{"formula": "LiAg2Cd", "sg": "No. 225", "xc": "LAK", "density of states within about 0.4 eV of the Fermi energy [states/eV per atom]": 0.287}
{"formula": "Ta3Sn", "sg": "Pm-3n", "xc": "GGA-PBE", "remark": "doubtful", "density of states within about 0.4 eV of the Fermi energy [states/eV per atom]": 0.926}
{"formula": "Au2InGa2", "sg": "No. 194", "xc": "r²SCAN", "density of states within about 0.4 eV of the Fermi energy [states/eV per atom]": 0.310}
{"formula": "Si3CGe2", "sg": "No. 156", "case": "germanium-site phosphorus (site 1 of 2), 1/8 substitution", "xc": "GGA-PBEsol", "density of states within about 0.4 eV of the Fermi energy [states/eV per atom]": 0.153}
{"formula": "Hf2SSe2Te", "sg": "P3m1", "xc": "PBE+D3(BJ)", "remark": "doubtful", "density of states within about 0.4 eV of the Fermi energy [states/eV per atom]": 0.191}
{"formula": "LiAgFeNi3O8", "sg": "No. 160", "xc": "GGA-PBEsol", "density of states within about 0.4 eV of the Fermi energy [states/eV per atom]": 0.487, "degree of spin polarisation around EF [%]": -59.41, "maximum atom-resolved spin moment [Bohr magnetons]": 1.277}
{"formula": "CdMg4SeTe4", "sg": "No. 166", "xc": "GGA-PBEsol", "density of states within about 0.4 eV of the Fermi energy [states/eV per atom]": 0.129}
{"formula": "HfScW2Mo2", "sg": "No. 44", "xc": "GGA-PBEsol", "density of states within about 0.4 eV of the Fermi energy [states/eV per atom]": 0.763}
{"formula": "Si3C2Ge", "sg": "No. 44", "xc": "GGA-PBE", "density of states within about 0.4 eV of the Fermi energy [states/eV per atom]": 0.132}
{"formula": "HfZrS2Te2", "sg": "No. 156", "xc": "LDA", "density of states within about 0.4 eV of the Fermi energy [states/eV per atom]": 0.239}
{"formula": "CrTiN2", "sg": "R-3m", "case": "W substituting for Ti, 1 in 7", "xc": "LDA", "density of states within about 0.4 eV of the Fermi energy [states/eV per atom]": 0.579, "degree of spin polarisation around EF [%]": 9.50, "net spin magnetisation per cell [Bohr magnetons]": 13.28, "maximum atom-resolved spin moment [Bohr magnetons]": 2.055}
{"formula": "Fe2Pt8CoNi5", "sg": "No. 121", "xc": "GGA-PBE", "density of states within about 0.4 eV of the Fermi energy [states/eV per atom]": 1.068, "degree of spin polarisation around EF [%]": -31.79, "maximum atom-resolved spin moment [Bohr magnetons]": 2.994, "enthalpy of mixing ΔH_mix from the P-4m2 end members FePt4Ni3 and FePt4Co3 [meV per atom]": -3.021}